First-principles data

fluorinated α-Al2O3(0001), with 15.3 bridging F per nm², etch step *AlF3 + *O + HF(g) + H2O(g) → *AlF3-F + *O-H + H2O(g) (HF splitting its H-F bond over AlF3 and O, with H2O as the proton's relay), 1.37 nm² supercell; HSE06-D3(BJ)//r2SCAN+rVV10 (remark: not checked against measurements; a lower path may exist; a surface atom is also pulled from its site); activation barrier (from the adsorbed state): 3.26 eV; transition-state energy (relative to the separated reactants): 2.59 eV; reverse barrier (from the adsorbed products): 3.00 eV
bare platinum(111), reaction butanal → C4H7O* + H* (by C-H scission), 1.07 nm² surface unit cell; r2SCAN+rVV10 (remark: this method missed its lab check on barriers; its electronic state is in doubt); activation barrier (from the adsorbed state): 0.12 eV; transition-state energy (relative to the separated reactants): -0.83 eV
bare (100) face of TiN, reaction MoO2Cl2 → MoO2Cl* + Cl*, 1.16 nm² surface unit cell; RPBE//r2SCAN+rVV10 (remark: r2SCAN+rVV10 missed its lab check on barriers); activation barrier (from the adsorbed state): 0.84 eV; transition-state energy (relative to the separated reactants): -1.60 eV
(0001) surface of rhenium carrying 3.8 F per nm² on the terrace, etch step *ReF5 + *F → ReF6(g) (the Re is an adatom, and takes F from the terrace), surface unit cell of 1.05 nm²; rev-vdW-DF2//r2SCAN+rVV10 (remark: not checked against measurements; a higher saddle may lie on the way); activation barrier: 1.05 eV
otherwise H-terminated Si(111), reaction SiH3CH3(g) → SiH3* + CH3* (dissociative adsorption) at two neighbouring top atoms (bare Si and bare Si), surface cell area 1.15 nm²; HSE06-D3(BJ)//r2SCAN+rVV10 (remark: r2SCAN+rVV10 missed its lab check on barriers); activation barrier (from the adsorbed state): 0.90 eV; transition-state energy (relative to the separated reactants): 0.48 eV; reverse barrier: 3.19 eV; overall barrier (largest rise from any state to a later one): 0.90 eV
hydroxylated h-La2O3(0001) with 10.0 OH nm⁻², reaction HfCl4 → HfCl3* + Cl*, 1.20 nm² surface unit cell; HSE06-D3(BJ)//r2SCAN+rVV10 (remark: r2SCAN+rVV10 missed its lab check on barriers; includes a rearrangement of the surface; other bonds change too; the slab has a lower form; the surface has many forms, and lower ones may exist); activation barrier (from the adsorbed state): 0.69 eV
clean a-HfO2, etch step *HfBr + HBr(g) → *HfBr-Br + H (on 1 O) (HBr splitting its H-Br bond; once the site has reacted with 1 HBr), surface unit cell of 1.19 nm²; r2SCAN+rVV10 (remark: not checked against measurements; a barrierless path may exist; a lower path may exist; one patch of a glass that a learned potential made); activation barrier (from the adsorbed state): 0.76 eV; transition-state energy (relative to the separated reactants): 0.05 eV
otherwise H-terminated 4H-SiC(000-1), reaction CH3Cl(g) → CH3* + Cl* (dissociative adsorption) at two neighbouring top atoms (bare C and bare C), surface cell area 0.98 nm²; r2SCAN+rVV10 (remark: this method missed its lab check on barriers; a higher saddle may lie on the way; a spin crossing wasn't calculated); activation barrier (from the adsorbed state): 1.12 eV; transition-state energy (relative to the separated reactants): 0.84 eV; reverse barrier: 4.32 eV; overall barrier (largest rise from any state to a later one): 1.12 eV
hydroxylated (0001) surface of α-quartz SiO2 with 9.7 geminal Si-OH groups per nm², etch step (*O)2SiF2 + H2O(g) + H2O(g) → (*O)SiF2(OH) + *OH + H2O(g) (H2O breaking the Si-O back bond, with a second H2O as the proton's relay), 1.44 nm² supercell; HSE06-D3(BJ)//r2SCAN+rVV10 with a CCSD(T) cluster correction (remark: r2SCAN+rVV10 missed its lab check on barriers); activation barrier (from the adsorbed state): 1.69 eV; transition-state energy (relative to the separated reactants): 0.53 eV; reverse barrier (from the adsorbed products): 0.98 eV
β-Si3N4(0001) with surface group densities of 6.0 nm⁻² (OH) and 6.0 nm⁻² (NH), reaction O-H* + HfCpCl3 → O-HfCl3* + CpH (HfCpCl3 = trichloro(cyclopentadienyl)hafnium), 1.50 nm² surface unit cell; r2SCAN+rVV10 (remark: this method missed its lab check on barriers; includes a surface proton's move; the slab has a lower form); activation barrier (from the adsorbed state): 1.71 eV
β-ZrF4(100) with one added ZrF4 unit, ligand transfer F* + HCl → Cl* + HF, which hands Cl to the added Zr atom (originally bonded to 6 F), surface unit cell of 1.54 nm²; RPBE//r2SCAN+rVV10 (remark: r2SCAN+rVV10 missed its lab check on barriers; the saddle may be that of another motion); activation barrier (from the adsorbed state): -0.04 eV; transition-state energy (relative to the separated reactants): -0.11 eV; reverse barrier (from the adsorbed products): -0.22 eV; overall barrier (largest rise from any state to a later one, desorption included): 0.56 eV
clean tetragonal SrTiO3(001) with TiO2 as the outermost layer, etch step *TiF2 + HF(g) → *TiF2-F + H (on 1 O) (HF splitting its H-F bond; once the site has reacted with 2 HF), surface unit cell of 1.21 nm²; RPBE//r2SCAN+rVV10 (remark: not checked against measurements; a barrierless path may exist; a lower path may exist; the reference surface relaxed to a lower form); activation barrier (from an intermediate): 0.31 eV; transition-state energy (relative to the separated reactants): 0.02 eV